Crystal & Case & Functional & Remark & Result \\
\hline
amorphous indium gallium zinc oxide with an atomic ratio of In:Ga:Zn = 1:1:2 & O atom (neighbours Zn at 1.94 Å (which has 4 O), In at 2.13 Å (5 O), In at 2.27 Å (4 O), In at 2.38 Å (5 O); 3.78 Å from the defect) at an O vacancy (charge 0; the missing O was bonded to 2 In and 1 Ga; nearest metals In at 2.0 Å, In at 2.4 Å, Ga at 2.6 Å, Zn at 3.1 Å and In at 3.8 Å), 1 eV broadening, energies calibrated against the measured ZnO peak & r²SCAN with half a core hole & not checked against measurements; a learned potential made the glass & maximum cross-section σ$_{max}$ of the 1st of 4 O K-edge absorption peaks 0.93 Mb; oxygen K-edge photoabsorption cross section at peak 2 of 4 0.80 Mb; O K-edge NEXAFS cross section at the 3rd of 4 maxima 1.03 Mb; photoabsorption cross-section σ at O K-edge peak 4 of 4 0.39 Mb \\
metal-insulator-metal structure with Ru(0001) electrodes and an amorphous HfO$_2$ dielectric & Hf atom (bonded to 7 O at 2.01 to 2.30 Å; 5.2 Å into the amorphous HfO2 from the electrode's outer plane) in a stack & r2SCAN & one small model of the interface; the stack has a lower, rebuilt form & q$_{Bader}$(Hf) in the ground state 2.64 e; electron accumulation on the atom upon its core ionization, counted over bands within approx. 1 eV of the Fermi level 0.24 \\
La_i in amorphous AlN & E$_F$ − E$_{VBM}$ = E$_g$/2 & HSE06 on r²SCAN geometries & not checked against measurements; a learned potential made the glass & stable charge state q 1 e \\
the gas-phase dissociation Sn(NCO)4⁻ → Sn(NCO)3 + NCO⁻ & - & ωB97M-V//ωB97X-D3(BJ) & not checked against measurements & reaction energy for dissociation at 0 K 2.63 eV \\
NH$_2$/NH-terminated amorphous Si$_3$N$_4$ (4.3 NH$_2$/nm², 4.3 NH/nm²) & reaction N-H* + MoOF4 → N-MoOF3* + HF at a full inhibitor layer of acetylacetone (enol) (bound by Hacac + NH2* → C5H7O2* + NH3; 3.4 per nm²), less one molecule per cell,, 1.16 nm² periodic slab, gas held at 10 Pa & transition-state theory on r²SCAN+rVV10 & not checked against measurements; its edge-sharing tetrahedra may be unusually reactive; one patch of a glass that a learned potential made; the slab has a lower form; with estimated vibrations & log10(r$_{net}$ / s⁻¹) per site at 250 °C, competing reactions neglected -6.0; log10(r$_{net}$ / s⁻¹) per site at 400 °C, competing reactions neglected -4.8; log10(r$_{net}$ / s⁻¹) per site at 550 °C, competing reactions neglected -3.9 \\
the gas-phase dissociative ionization e⁻ + BH2(NEt2) → BH2 + NEt2⁺ (rearranged) + 2 e⁻ & - & PBE0-D3(BJ)//ωB97X-D3(BJ) & not checked against measurements & minimum energy thermochemically required for the reaction at 0 K 10.61 eV \\
amorphous indium gallium zinc oxide with an atomic ratio of In:Ga:Zn = 3:1:2 & In atom (bonded to 6 O; 2.75 Å from the defect) at interstitial H (charge +1; as a hydroxyl; nearest metals In at 2.4 Å, In at 2.6 Å, In at 2.8 Å, In at 2.9 Å and In at 3.4 Å) & r2SCAN & not checked against measurements; a learned potential made the glass; without the cell's charged background, about 0.2 eV higher per unit of positive charge; with the core hole its sign may differ & In 1s binding energy shift in the initial-state approximation, relative to the In mean in the pristine film 0.17 eV; initial-state contribution to the In 1s binding energy shift, referenced to the same atom with no defect present -0.09 eV \\
HF adsorbed on bare Ge(100), with buckled dimers (p(2×2)) & coverage 0.78 per nm², intact & rev-vdW-DF2//r²SCAN+rVV10 & the same calculation in r2SCAN+rVV10 missed its lab check & adsorption energy, defined as E(adsorbate/surface) − E(surface) − E(free adsorbate) -0.25 eV \\
dehydrated a-SiO$_2$ surface carrying free OH groups (1.4 per nm²) alongside strained, exposed Si atoms & C atom (bonded to 2 H and 2 C; C-C 1.52 to 1.53 Å) of intact adsorbed BuOH, at a coverage of 0.69/nm² & r²SCAN ΔSCF on r²SCAN+rVV10 geometries & not checked against measurements; one small patch, and a learned potential made the glass; the surface is metastable, as it has a lower form & core-level C 1s binding-energy shift (relative to C bonded to 2 H and 2 C in gaseous BuOH, 1.52 and 1.52 Å from its heavy neighbours) 0.38 eV; initial-state part of the C 1s shift (relative to C bonded to 2 H and 2 C in gaseous BuOH, 1.52 and 1.52 Å from its heavy neighbours) 1.24 eV; final-state (screening) part of the C 1s shift (relative to C bonded to 2 H and 2 C in gaseous BuOH, 1.52 and 1.52 Å from its heavy neighbours) -0.86 eV \\
attack of HF(aq) that breaks the Si–N bond of Si(NH$_2$)$_2$F-NHSiH$_3$ (a cluster representing silicon nitride) & 2 extra explicit H2O, [etchant] = 1 M, associative alternative to the lowest pathway found & ωB97M-V/SMD//B3LYP-D4 & this method missed its lab check; the vibrations don't confirm a saddle; ωB97M-V's Si-N barriers are far below those from measured etch rates & overall free-energy barrier ΔG‡ (25 °C, largest climb from the reactants or any earlier minimum) 54.7 kJ/mol \\
single Ni adatom on free-standing pristine monolayer h-BN under 4% biaxial tensile strain & TS for passing through the sheet & r²SCAN+rVV10 & - & vertical distance from the sheet midplane 0.36 angstrom; Bader charge of Ni 0.21 e; m$_{Hirshfeld}$(Ni) 0.00 μ_B; spin moment of the whole cell (N↑ − N↓) 0 μ_B; minimum Ni–B separation 1.78 angstrom; minimum Ni–N separation 1.80 angstrom \\
the aqueous cleavage of the Si-O bond of Si(OH)F2-OSiH3 (a cluster model of SiO2) by H3PO4 & 3 further explicit waters, etchant at 1 mol/L, associative path & ωB97M-V/SMD//B3LYP-D4 & this method missed its lab check & E$_{el}$(reactant complex) − E$_{el}$(separated reactants) -50.3 kJ/mol; electronic energy of TS1 (Si–O bond formation) relative to the isolated reactants -32.2 kJ/mol; electronic energy of the first intermediate (adduct) relative to the separated reactants -46.5 kJ/mol; ΔE$_{elec}$ of the H-transfer transition state TS2 vs. separated reactants -20.0 kJ/mol; E$_{el}$(INT2, adduct) − E$_{el}$(separated reactants) -24.5 kJ/mol; ΔE(TS3, Si–O cleavage) relative to isolated reactants -18.8 kJ/mol \\